Simulation summary

According to r²SCAN, Al3N2P (space group P31m, #157) (on the lattice of Ga3N2P) has an average distance from each atom to its closest neighbor of 2.005 angstrom and an Al-site bond distance averaged over the first neighbor shell of 2.039 angstrom.

At the r²SCAN+rVV10 level, ZnGeS2 (space group R3m, #160) shows a crystal density of 4.032 g/cm3, an average distance from each atom to its closest neighbor of 2.377 angstrom, a length of lattice vector a of 3.744 angstrom, a lattice parameter c of 20.57 angstrom and a S-site bond distance averaged over the first neighbor shell of 2.405 angstrom.